{"compound": "InGaZnO4 (amorphous)", "system": "O atom (neighbours Zn at 1.93 Å (which has 4 O), Zn at 1.99 Å (4 O), Zn at 2.17 Å (4 O), In at 2.21 Å (4 O); 2.41 Å from the defect) at an O vacancy holding two H (charge +1; as two H on metals; the missing O was bonded to 2 In, 1 Ga and 1 Zn; nearest metals In at 2.1 Å, Zn at 2.2 Å, Ga at 2.3 Å, In at 2.7 Å and Zn at 3.1 Å)", "method": "DFT-r2SCAN", "remark": "a learned potential made the glass; the structure isn't a minimum in HSE06; this form is never the stable one in HSE06", "local s spin magnetization inside the PAW sphere [electrons]": 0.006, "α minus β p-electron population in the atom's PAW sphere [electrons]": 0.126}